Calculated properties

r2SCAN gives Ni2RhIr3 (space group C2/c) a calculated bandgap of 0.00 eV.

r2SCAN gives CsYP2O7 (space group P21/c) an electron effective mass of 0.52 m₀.

r2SCAN+rVV10 gives PaP2S6 (space group P42/m) an effective DOS Nv (T = 300 K) of 1.1e+20 per cm³, a spacing between the uppermost valence band and the next one of like spin of 0.02 eV and an energy separation between the spin-up and spin-down valence-band maxima of 1.71 eV.

r2SCAN + SOC predicts that Ba3Ga2TiO8 (space group P-3m1) has a spin splitting of the valence band of 0.00 meV, a spin-splitting parameter α of the valence band of 0.00 eV Å, a magnitude of the conduction-band spin splitting of 0.00 meV and a spin-splitting strength α in the conduction band of 0.00 eV Å.

r2SCAN+rVV10 gives CaIn2Bi3 (space group C2/c) a magnitude of CQ(In) of 53.9 MHz and a max. NQR freq. (In) of 8.67 MHz.

r2SCAN predicts that Sc2Sb (space group I4/mmm) has an unscreened plasma energy of the conduction electrons of 2.89 eV, a minimum unscreened plasma energy over polarizations of 2.41 eV, a lowest plasmon frequency of 15.20 eV, a solar absorptance αs (opaque) of 57 %, a visible light transmittance of a 10 nm film of 43 % and a width of the hyperbolic region of 0.00 eV.

r2SCAN+rVV10 gives InSn3Se4 (space group P4/mmm) an unscreened plasma energy of the conduction electrons of 2.93 eV, a minimum unscreened plasma energy over polarizations of 2.10 eV, a lowest plasmon frequency of 7.13 eV, a solar absorptance αs (opaque) of 44 %, a visible light transmittance of a 10 nm film of 14 % and a width of the hyperbolic region of 0.03 eV.

r2SCAN+rVV10 gives BaIn2As2 (space group P2/m) a ∂Eg/∂p of 70.6 meV/GPa, a calculated dE_g/d ln V of -3.26 eV, a calculated slope of the minimum direct gap vs. ln(V/V0) of -3.26 eV and an inverse volume compressibility of 46.2 GPa.

r2SCAN predicts that Hf2InB (space group R-3m) has a 5d-projected local density of states at the Fermi level per eV per hafnium atom of 0.54, a 5s-projected local density of states at the Fermi level per eV per indium atom of 0.034, a 5p-projected local density of states at the Fermi level per eV per indium atom of 0.39 and a 2p-projected local density of states at the Fermi level per eV per boron atom of 0.15.

r2SCAN gives ScFe4Ga8 (space group I4/mmm) an average volume per atom of 14.4 Å^3/atom.

r2SCAN+rVV10 gives KTl2Cl4 (space group C2/m) an average volume per atom of 32.0 Å^3/atom.

HSE06 predicts that Rb3Ce3NpS8 (space group R-3m) has a calculated bandgap of 2.44 eV.

r2SCAN predicts that Sc2FeAgC (space group P4/mmm) has an ε1 at 633 nm of 4.0 and an optical dielectric constant (imaginary part, 633 nm) of 14.

r2SCAN+rVV10 gives Tl2PuO2Cl4 (space group C2/m) a Pugh's ratio B/G of 2.90, a longitudinal sound velocity vL of 2.31 km s⁻¹, a vt of 1.12 km s⁻¹, a mean sound velocity vm of 1.26 km s⁻¹, a TD of 129 K and a minimum phonon thermal conductivity of 0.30 W/(m K).

r2SCAN predicts that CaNbGe3 (space group P63/mmc) has an ε1 at 633 nm of 6.1 and an optical dielectric constant (imaginary part, 633 nm) of 21.

r2SCAN+rVV10 gives CdIn4As4S (space group R3m) a mh (∥ ab) of 0.42 m₀ and a mh* along c of 14 m₀.

r2SCAN gives Mn2Pt3Zn (space group P4/mmm) a manganese 3d occupation number per atom of 5.5, a centre of gravity of the occupied Mn 3d states with respect to the Fermi energy of -3.54 eV, a platinum 5d occupation number per atom of 9.2, a centre of gravity of the occupied Pt 5d states with respect to the Fermi energy of -3.75 eV, a zinc 3d occupation number per atom of 10 and a centre of gravity of the occupied Zn 3d states with respect to the Fermi energy of -7.62 eV.

r2SCAN+rVV10 gives Rb2SrPaSe4 (space group P2/m) a distance to the convex hull of 0.0 meV/atom, a cohesive energy of the solid of 4.48 eV per atom, a density of 5.08 g/cm3 and a ΔEf with SOC of -1.822 eV per atom.

r2SCAN gives Sc4AuInC2 (space group P-6m2) a calculated energy gap including spin-orbit interaction of 0.00 eV.

r2SCAN+rVV10 predicts that TaSe3 (space group P21/m) has a tantalum 5d occupation number per atom of 3.8, a selenium 4p occupation number per atom of 4.3 and a centre of gravity of the occupied Se 4p states with respect to the Fermi energy of -4.15 eV.

r2SCAN predicts that Y8GaSe4S3 (space group R-3m) has a mean Y Bader volume of 16.0 Å^3, a mean Ga Bader volume of 32.5 Å^3, a mean Se Bader volume of 31.9 Å^3 and a mean S Bader volume of 27.9 Å^3.

r2SCAN gives Ti2CoPt2CuAl2 (space group P-4m2) a copper 3d occupation number per atom of 9.7, a centre of gravity of the occupied Cu 3d states with respect to the Fermi energy of -3.45 eV, an aluminum 3p occupation number per atom of 2.7 and a centre of gravity of the occupied Al 3p states with respect to the Fermi energy of -3.90 eV.

r2SCAN predicts that Bi(SO4)(OH) (space group P21/c) has a shortest H–O distance of 0.97 angstrom, a shortest S–O distance of 1.47 angstrom and a shortest Bi–O distance of 2.22 angstrom.

r2SCAN+rVV10 predicts that LaYAsS (space group R3m) has a colour parameter L* of 54, a CIELAB red-green coordinate a* of -8, a yellowness (b*) of -8 and a colour coordinate C* (CIELAB) of 12.